PBEsol with spin-orbit coupling, self-consistent predicts that rhombohedral HfCo3 (R-3m, rhombohedral) has a MAE per unit volume K from self-consistent PBEsol calculations of 0.25 MJ/m³ and a self-consistent PBEsol magnetocrystalline anisotropy energy per magnetic atom of 0.027 meV.